We ran PBE+U on HfTi3O8 in #65 (+1.5% equibiaxial strain in (100)) and found that its theoretical energy gap is 2.18 eV. When a sheet of MoSSe is calculated with GGA-PBE (remark: doubtful), the electron affinity (EA) is 3.57 eV. When LiCaGaAs2 in #156 (-3.6% equibiaxial strain in (0001)) is calculated with GGA-PBE, the total energy per atom referenced to zero strain is 20.80 meV atom⁻¹ and the mean in-plane normal stress in the tension-positive convention is -4.455 GPa. When ZnGaAlSe4 in #82 is calculated with GGA-PBEsol, the cell volume per atom is 23.6 Å³ per atom. We ran GGA-PBE on TaRu in P4/mmm (at 3 GPa) and found that its density of states within about 0.2 eV of the Fermi energy is 0.954 states/eV per atom and its mean Fermi velocity ⟨v_F⟩ is 5.155 10⁵ m/s. When ScGe2SbTe5 in P3m1 is calculated with vdW-DF-cx, the electron band mass is 0.27 m_e. We ran GGA-PBE on TeSe5 in C2 and found that its maximum distance from Se to its first-shell neighbors is 2.635 Å. We ran GGA-PBEsol on a 2D slab of GeSc2Te4 and found that its mean nearest-neighbor separation is 2.824 Å, its out-of-plane distance between the outermost atoms is 10.66 Å, its a-axis lattice constant is 4.023 Å and its mean Sc-site bond distance (CN = 6) is 2.897 Å. We ran rev-vdW-DF2 on Li2N3 in #12 and found that its density of states within about 0.2 eV of the Fermi energy is 0.090 states/eV per atom. We ran GGA-PBE on SnGe in #216 and found that its formation energy is 0.03 eV atom⁻¹. We ran SevenNet-0 (machine-learned potential) on Al4Sb3As in #215 and found that its incompressibility is 53 GPa. When AlIn3PAs3 in #6 (external pressure of 6 GPa) is calculated with GGA-PBE, the a-axis lattice constant is 5.814 Å, the b-axis lattice constant is 4.127 Å, the c-axis length is 8.248 Å, the density is 5.263 g/cm3, the mean nearest-neighbor separation is 2.463 Å and the minimum distance from P to its nearest neighbors is 2.333 Å. We ran GGA-PBEsol on Cu2O in Pn-3m (+2.4% biaxial strain in the (111) plane, other dimensions held) (remark: without LO-TO splitting) and found that its highest phonon wavenumber at q = 0 (without LO–TO splitting) is 609 cm-1. In experiments on unstrained Cu2O (Pn-3m), the highest zone-centre phonon is 79 meV (Γ4- (Γ15-) mode). When Ti2AlSn in #194 is calculated with GGA-PBEsol, the density of states within about 0.2 eV of the Fermi energy is 0.880 states/eV per atom. We ran GGA-PBE on Be5S4Te in #119 and found that its density is 3.122 g/cm3, its mean nearest-neighbor separation is 2.161 Å, its a-axis lattice constant is 3.572 Å, its c-axis length is 25.08 Å and its mean Be-site bond distance (CN = 4) is 2.186 Å. When Rb2SeBr6 in #225 is calculated with r2SCAN meta-GGA, the VRH Poisson's ratio is 0.268, the isotropic aggregate V_P is 2.438 km/s, the speed of sound (shear waves, polycrystal) is 1.372 km/s and the θ_D from the mean sound velocity is 141.2 K. We ran PET-OMat-S (machine-learned potential) on V2CN in #123 (remark: without LO-TO splitting) and found that its highest phonon wavenumber at q = 0 (without LO–TO splitting) is 631 cm-1. We ran WC on Sr2ZrTiO6 in Pmm2 (at 6 GPa) and found that its theoretical minimum direct band gap is 2.620 eV. We ran PET-OMAD-S (machine-learned potential) on Ba2ZrNbO6 in #123 (-1.6% equibiaxial strain in (100)) and found that its cell volume per atom is 13.8 Å³ per atom. We ran GW (G0W0 from PBE) on zinc blende GaN in #216 (-1.2% equibiaxial strain in (110)) and found that its theoretical energy gap is 2.98 eV. In the lab, unstrained GaN (zincblende, F-43m) shows a band gap of 3.23 eV (298 K). When Mn3OF5 in P-1 (+4.5% biaxial strain in the (001) plane) is calculated with GGA-PBEsol (remark: not the ground state), the cell volume per atom is 12.7 Å³ per atom. When a 2D slab of SbAsSeTe2 (at the lattice parameters of SbScSeTe2) is calculated with GGA-PBEsol, the electron affinity (EA) is 4.31 eV. We ran DFT-LDA on Pb4S2SeTe in #6 (remark: doubtful) and found that its directionally averaged hole effective mass (harmonic mean) is 0.229 m_e. We ran MACE-MPA-0 (machine-learned potential) on Hf3NbO8 in I-42m and found that its cell volume per atom is 11.2 Å³ per atom.